| Compound | Symmetry | Functional | Result |
|---|---|---|---|
| BiZn2Y5 | I4/mcm, #140 | r2SCAN | bismuth 6p occupation number per atom 3.8; mean energy of the filled bismuth 6p states measured from the Fermi level -3.08 eV |
| Zn2MgLa2 | Cmmm, #65 | r2SCAN | lanthanum 5d occupation number per atom 2.8; mean energy of the filled lanthanum 5d states measured from the Fermi level -1.40 eV; lanthanum 4f occupation number per atom 0.1; mean energy of the filled lanthanum 4f states measured from the Fermi level -0.91 eV; zinc 3d occupation number per atom 9.9; mean energy of the filled zinc 3d states measured from the Fermi level -7.29 eV |
| CuScSnSe2S | Cmcm | r2SCAN | selenium 4p occupation number per atom 4.7; DOS-weighted average of E − E_VBM over occupied Se 4p states -2.95 eV; sulfur 3p occupation number per atom 4.8; DOS-weighted average of E − E_VBM over occupied S 3p states -3.87 eV |
| ordered Cs1.5Rb0.5MoO4 | P-3m1, #164 | r2SCAN | oxygen 2p occupation number per atom 4.9; DOS-weighted average of E − E_VBM over occupied O 2p states -1.16 eV |
| Ni3Pt2 | Pm | r2SCAN | nickel 3d occupation number per atom 8.7; mean energy of the filled nickel 3d states measured from the Fermi level -2.25 eV; platinum 5d occupation number per atom 9.0; mean energy of the filled platinum 5d states measured from the Fermi level -3.71 eV |
| V3FeO8 | P-1, #2 | r²SCAN+U | iron 3d occupation number per atom 5.6; DOS-weighted average of E − E_VBM over occupied Fe 3d states -6.75 eV; vanadium 3d occupation number per atom 2.9; DOS-weighted average of E − E_VBM over occupied V 3d states -4.11 eV; oxygen 2p occupation number per atom 4.9; DOS-weighted average of E − E_VBM over occupied O 2p states -4.02 eV |
| Sn3Pd2RhLa3 | P-62m, #189 | r2SCAN | lanthanum 5d occupation number per atom 2.1; mean energy of the filled lanthanum 5d states measured from the Fermi level -2.29 eV; lanthanum 4f occupation number per atom 0.2; mean energy of the filled lanthanum 4f states measured from the Fermi level -1.73 eV; rhodium 4d occupation number per atom 8.4; mean energy of the filled rhodium 4d states measured from the Fermi level -2.28 eV |
| Sn4Y3Ca2 | P2_1/c, #14 | r2SCAN | yttrium 4d occupation number per atom 2.0; mean energy of the filled yttrium 4d states measured from the Fermi level -2.11 eV; tin 5s occupation number per atom 1.4; mean energy of the filled tin 5s states measured from the Fermi level -7.48 eV; tin 5p occupation number per atom 3.4; mean energy of the filled tin 5p states measured from the Fermi level -2.10 eV |
| AlGaAu2Ba | I-4m2, #119 | r2SCAN | barium 5p occupation number per atom 6.0; mean energy of the filled barium 5p states measured from the Fermi level -13.49 eV; gold 5d occupation number per atom 9.6; mean energy of the filled gold 5d states measured from the Fermi level -5.05 eV; gallium 4s occupation number per atom 1.4; mean energy of the filled gallium 4s states measured from the Fermi level -6.19 eV |
| Th2TlLi3Te6 | C2/m, #12 | r²SCAN+rVV10 | thallium 6s occupation number per atom 1.9; DOS-weighted average of E − E_VBM over occupied Tl 6s states -4.55 eV; thallium 6p occupation number per atom 1.2; thorium 6d occupation number per atom 2.4; thorium 5f occupation number per atom 0.6; DOS-weighted average of E − E_VBM over occupied Th 5f states -1.96 eV |
| IrLa3Si2 | Pnma, #62 | r2SCAN | lanthanum 5d occupation number per atom 2.1; mean energy of the filled lanthanum 5d states measured from the Fermi level -2.12 eV; lanthanum 4f occupation number per atom 0.2; mean energy of the filled lanthanum 4f states measured from the Fermi level -1.58 eV; iridium 5d occupation number per atom 7.9; mean energy of the filled iridium 5d states measured from the Fermi level -2.86 eV |
| In3TiZr12 | P4/mmm, #123 | r2SCAN | indium 5p occupation number per atom 2.5; mean energy of the filled indium 5p states measured from the Fermi level -2.33 eV |
| YPdAg2 | I4/mmm | r2SCAN | yttrium 4d occupation number per atom 2.2; mean energy of the filled yttrium 4d states measured from the Fermi level -2.89 eV; palladium 4d occupation number per atom 9.4; mean energy of the filled palladium 4d states measured from the Fermi level -3.31 eV; silver 4d occupation number per atom 9.8; mean energy of the filled silver 4d states measured from the Fermi level -5.31 eV |
| CuYSrTeS2 | Cmcm, #63 | r²SCAN+rVV10 | yttrium 4d occupation number per atom 1.9; copper 3d occupation number per atom 9.8; DOS-weighted average of E − E_VBM over occupied Cu 3d states -2.42 eV; tellurium 5s occupation number per atom 1.7; DOS-weighted average of E − E_VBM over occupied Te 5s states -11.31 eV; tellurium 5p occupation number per atom 4.9 |
| RhFe2Zr8 | C2/m, #12 | r2SCAN | zirconium 4d occupation number per atom 3.1; mean energy of the filled zirconium 4d states measured from the Fermi level -1.85 eV; iron 3d occupation number per atom 6.9; mean energy of the filled iron 3d states measured from the Fermi level -1.83 eV; rhodium 4d occupation number per atom 8.3; mean energy of the filled rhodium 4d states measured from the Fermi level -3.17 eV |
| Y12Al7P | I4/mcm | r2SCAN | yttrium 4d occupation number per atom 2.0; mean energy of the filled yttrium 4d states measured from the Fermi level -1.57 eV; aluminum 3p occupation number per atom 2.5; mean energy of the filled aluminum 3p states measured from the Fermi level -1.46 eV; phosphorus 3p occupation number per atom 3.9; mean energy of the filled phosphorus 3p states measured from the Fermi level -3.27 eV |
| GaRhNiFe | F-43m, #216 | r2SCAN | iron 3d occupation number per atom 6.5; mean energy of the filled iron 3d states measured from the Fermi level -3.84 eV; nickel 3d occupation number per atom 8.9; mean energy of the filled nickel 3d states measured from the Fermi level -2.29 eV; rhodium 4d occupation number per atom 8.4; mean energy of the filled rhodium 4d states measured from the Fermi level -3.33 eV |
| In2LaCa | Fm-3m, #225 | r2SCAN | lanthanum 5d occupation number per atom 2.3; mean energy of the filled lanthanum 5d states measured from the Fermi level -2.11 eV; lanthanum 4f occupation number per atom 0.2; mean energy of the filled lanthanum 4f states measured from the Fermi level -0.85 eV; indium 5s occupation number per atom 1.3; mean energy of the filled indium 5s states measured from the Fermi level -5.44 eV |
| Ni6CoCr | Amm2, #38 | r2SCAN | chromium 3d occupation number per atom 5.1; mean energy of the filled chromium 3d states measured from the Fermi level -2.74 eV; cobalt 3d occupation number per atom 7.7; mean energy of the filled cobalt 3d states measured from the Fermi level -2.94 eV; nickel 3d occupation number per atom 8.8; mean energy of the filled nickel 3d states measured from the Fermi level -2.31 eV |
| MoInRb2F6 | Fm-3m, #225 | r²SCAN+U | molybdenum 4d occupation number per atom 3.9; DOS-weighted average of E − E_VBM over occupied Mo 4d states -2.72 eV; fluorine 2p occupation number per atom 5.7; DOS-weighted average of E − E_VBM over occupied F 2p states -4.62 eV |
| Pt2Pd6Mn | C2/m, #12 | r2SCAN | manganese 3d occupation number per atom 5.4; mean energy of the filled manganese 3d states measured from the Fermi level -2.89 eV; palladium 4d occupation number per atom 9.3; mean energy of the filled palladium 4d states measured from the Fermi level -2.67 eV; platinum 5d occupation number per atom 9.0; mean energy of the filled platinum 5d states measured from the Fermi level -2.94 eV |
| IrCo3Hf4 | R-3m, #166 | r2SCAN | hafnium 5d occupation number per atom 3.1; mean energy of the filled hafnium 5d states measured from the Fermi level -2.84 eV; cobalt 3d occupation number per atom 7.7; mean energy of the filled cobalt 3d states measured from the Fermi level -2.57 eV; iridium 5d occupation number per atom 7.9; mean energy of the filled iridium 5d states measured from the Fermi level -3.84 eV |
| NbCuO3 | C2/m, #12 | r2SCAN | copper 3d occupation number per atom 9.6; DOS-weighted average of E − E_VBM over occupied Cu 3d states -1.23 eV; niobium 4d occupation number per atom 2.5; DOS-weighted average of E − E_VBM over occupied Nb 4d states -5.58 eV; oxygen 2p occupation number per atom 4.9; DOS-weighted average of E − E_VBM over occupied O 2p states -4.50 eV |
| CoBa3Sb2O9 | P-3m1, #164 | r²SCAN+U | barium 5p occupation number per atom 5.9; DOS-weighted average of E − E_VBM over occupied Ba 5p states -10.71 eV; cobalt 3d occupation number per atom 7.2; DOS-weighted average of E − E_VBM over occupied Co 3d states -2.56 eV; antimony 5s occupation number per atom 0.7; DOS-weighted average of E − E_VBM over occupied Sb 5s states -8.54 eV |